Calculated properties

transition-state theory on r2SCAN+rVV10 run on Ru(0001) (clean surface), reaction RuO4 → RuO3* + O* at a full inhibitor layer of butanal (bound by butanal → C4H7O* + ½ H2; 3.8 per nm²), lateral cell area 1.57 nm², under 10 Pa of gas (remark: not checked against measurements; from a constrained structure, not a true saddle; the inhibitors move aside, over an unknown barrier; the rate leaves out the wait in a deeper state, so may be far too fast; the top may be a constrained point on the way into the layer; with estimated vibrations) finished: log10 of the rate constant of the reverse reaction in s⁻¹ at 250 °C = -16.9, log10 of the reactive sticking coefficient at 250 °C = 0.0
transition-state theory on rev-vdW-DF2//r2SCAN+rVV10 run on bare (100) face of TiN, reaction Ru(dmbd)(CO)3 → Ru(dmbd)(CO)2* + CO* (Ru(dmbd)(CO)3 = tricarbonyl(2,3-dimethylbutadiene)ruthenium) at a full inhibitor layer of acetylacetone (enol) (bound by Hacac → C5H7O2* + ½ H2; 3.4 per nm²), less one molecule per cell,, lateral cell area 1.78 nm², under 10 Pa of gas (remark: not checked against measurements; with estimated vibrations) finished: log10 of the rate constant of the reverse reaction in s⁻¹ at 250 °C = 2.7
transition-state theory on r2SCAN+rVV10 run on W(110) (clean surface), reaction [C4H10O3P]H* + Hf(OtBu)4 → [C4H10O3P]Hf(OtBu)3* + tBuOH (Hf(OtBu)4 = tetrakis(tert-butoxo)hafnium) at a full inhibitor layer of butylphosphonic acid (bound by BuPO3H2 → PC4H10O3* + ½ H2; 5.4 per nm²), less one molecule per cell,, lateral cell area 1.48 nm², under 10 Pa of gas (remark: not checked against measurements; a higher saddle may lie on the way; a product has no bond to the surface, and might desorb; an inhibitor lifts off the surface, over an unknown barrier; an unconfirmed saddle; the reference layer relaxed to a lower form; with estimated vibrations) finished: log10 of the rate constant of the reverse reaction in s⁻¹ at 250 °C = 3.4
transition-state theory on r2SCAN+rVV10 run on Mo(110) (clean surface), reaction Mo(cht)(CO)3 → Mo(cht)(CO)2* + CO* (Mo(cht)(CO)3 = tricarbonyl(cycloheptatriene)molybdenum) at a full inhibitor layer of trimethoxy(propyl)silane (bound by Si(nPr)(OMe)3 → SiC5H13O2* + CH2O* + ½ H2; 2.0 per nm²), less one molecule per cell,, lateral cell area 1.54 nm², under 10 Pa of gas (remark: not checked against measurements; a spectator ligand has slipped on or left its metal; an unconfirmed saddle; the inhibitors move aside, over an unknown barrier; with estimated vibrations) finished: log10 of the rate constant of the reverse reaction in s⁻¹ at 250 °C = 12.5, log10 of the reactive sticking coefficient at 250 °C = 0.0
transition-state theory on r2SCAN+rVV10 run on non-crystalline Si3N4 with 4.3 surface NH2 and 4.3 surface NH per square nanometer, reaction N-H* + Ru(EtCp)(dmpd) → N-Ru(EtCp)* + Hdmpd (Ru(EtCp)(dmpd) = (2,4-dimethylpentadienyl)(ethylcyclopentadienyl)ruthenium) at a full inhibitor layer of butanal (bound by butanal → C4H8O*; 0.9 per nm²), lateral cell area 1.16 nm², under 10 Pa of gas (remark: not checked against measurements; from a constrained structure, not a true saddle; its edge-sharing tetrahedra may be unusually reactive; one patch of a glass that a learned potential made; the slab has a lower form; with estimated vibrations) finished: log10 of the rate constant of the reverse reaction in s⁻¹ at 250 °C = 7.2, log10 of the reactive sticking coefficient at 250 °C = -10.4
transition-state theory on rev-vdW-DF2//r2SCAN+rVV10 run on amorphous HfO2 with 6.7×10¹⁴ OH/cm², reaction HfCl4 → HfCl3* + Cl* at a full inhibitor layer of trimethoxy(propyl)silane (bound by Si(nPr)(OMe)3 + H* → SiC5H13O2* + CH4O; 2.5 per nm²), lateral cell area 1.19 nm², under 10 Pa of gas (remark: not checked against measurements; from a constrained structure, not a true saddle; in the adsorbed product the ligand only bridges to the surface; one patch of a glass that a learned potential made; the top may be a constrained point on the way into the layer; with estimated vibrations) finished: log10 of the rate constant of the reverse reaction in s⁻¹ at 250 °C = 5.6
transition-state theory on rev-vdW-DF2//r2SCAN+rVV10 run on amorphous Al2O3 with 7.2×10¹⁴ OH/cm², reaction C3H9OSi* + H2 → C3H10OSi + H* at a full inhibitor layer of chlorotrimethylsilane (bound by SiMe3Cl + H* → SiC3H9* + HCl; 2.7 per nm²), lateral cell area 1.11 nm², under 10 Pa of gas (remark: r2SCAN+rVV10 missed its lab check on layers' densities and losses; one patch of a glass that a learned potential made; other bonds change too; the slab has a lower form) finished: log10 of the rate constant of the reverse reaction in s⁻¹ at 250 °C = 7.9, Arrhenius-form activation energy for release of the gaseous product from the surface at 250 °C = 0.96 eV, log10 of the desorption rate constant of the gaseous product in s⁻¹ at 250 °C = 9.1